{"compound": "Ni(111) on SnO2(100) (rutile structure)", "method": "r2SCAN+rVV10 with HSE06 band edges", "n-type Schottky barrier [eV]": -0.10}
{"compound": "Ag3Sb on Cd2SeTe(110)", "method": "r2SCAN with HSE06 band edges", "remark": "this method failed its lab check", "n-type Schottky barrier [eV]": 0.06, "p-type Schottky barrier [eV]": 1.04}
{"compound": "Mo2N(001) (I4_1/amd) on top of BAs(100) (F-43m)", "method": "r2SCAN+rVV10 with HSE06 band edges", "remark": "this method failed a lab check: a barrier's change between two metals on one substrate", "n-type Schottky barrier [eV]": 1.39, "p-type Schottky barrier [eV]": 0.37}
{"compound": "VNi3 on an AlGaN2(10-10) substrate", "method": "r2SCAN with HSE06 band edges", "remark": "this method failed its lab check", "n-type Schottky barrier [eV]": 1.57, "p-type Schottky barrier [eV]": 2.61}
{"compound": "a-ScYO3/4H-SiC", "method": "r2SCAN with hybrid band edges", "remark": "a learned potential made the glass; this method failed a lab check: barrier for electrons", "electron tunneling barrier [eV]": 0.345}
{"compound": "amorphous Si0.7P0.3O2.15 on monolayer WSe2", "method": "r2SCAN with hybrid band edges", "remark": "a learned potential made the glass; this method failed its lab check", "electron tunneling barrier [eV]": 2.41, "hole tunneling barrier [eV]": 5.197}
{"compound": "Pd(111) (Fm-3m) on top of WSe2(0001) (P6_3/mmc)", "method": "r2SCAN+rVV10 with HSE06 band edges", "remark": "this method failed a lab check: a barrier's change between two metals on one substrate", "n-type Schottky barrier [eV]": 0.86, "p-type Schottky barrier [eV]": 0.56, "experimental value": "Pd on WSe2: Schottky barrier for electrons = 0.82 eV (extracted with tunnelling model assuming 1.3 eV gap, ambipolar transistor current ratio), Schottky barrier for holes = 0.48 eV (extracted with tunnelling model assuming 1.3 eV gap, ambipolar transistor current ratio)"}
{"compound": "W on F-terminated diamond(111)", "method": "r2SCAN with HSE06 band edges", "remark": "this method failed its lab check", "n-type Schottky barrier [eV]": 1.11, "p-type Schottky barrier [eV]": 4.19}
{"compound": "ZrIr2 on a 4H-SiC(0001) substrate", "method": "r2SCAN with HSE06 band edges", "remark": "this method failed its lab check", "n-type Schottky barrier [eV]": 1.60, "p-type Schottky barrier [eV]": 1.53}
{"compound": "TiRe on an AlGaAs2(001) substrate", "method": "r2SCAN with HSE06 band edges", "remark": "this method failed its lab check", "n-type Schottky barrier [eV]": 1.00, "p-type Schottky barrier [eV]": 0.74}
{"compound": "Al(111) on Ga2O3(010) (β-gallia structure)", "method": "r2SCAN+rVV10 with HSE06 band edges", "n-type Schottky barrier [eV]": 0.53}
{"compound": "NiAl on an InGaAs2(110) substrate", "method": "r2SCAN with HSE06 band edges", "remark": "this method failed a lab check: a barrier's change between two contacts on one III–V crystal; this method failed a lab check: a barrier's change between two nitrides or other such compounds on Si or Ge", "n-type Schottky barrier [eV]": -0.12, "p-type Schottky barrier [eV]": 0.64}
{"compound": "ZrO2(−111) (baddeleyite structure)–Bi(0001) interface", "method": "r2SCAN+rVV10 with HSE06 band edges", "n-type Schottky barrier [eV]": 1.57}
{"compound": "ML WSSe (S side down)/Ti(10-11) interface", "method": "r2SCAN+rVV10 with HSE06 band edges", "remark": "this method failed a lab check: a barrier's change between two contacts, against spectra", "n-type Schottky barrier [eV]": 0.987, "p-type Schottky barrier [eV]": 0.943}
{"compound": "LaPd5 on a Cd2SeTe(110) substrate", "method": "r2SCAN with HSE06 band edges", "remark": "this method failed its lab check", "n-type Schottky barrier [eV]": -0.28, "p-type Schottky barrier [eV]": 1.38}
{"compound": "Co on a ZnO(0001) substrate", "method": "r2SCAN with HSE06 band edges", "remark": "this method failed its lab check", "n-type Schottky barrier [eV]": 0.73, "p-type Schottky barrier [eV]": 1.77}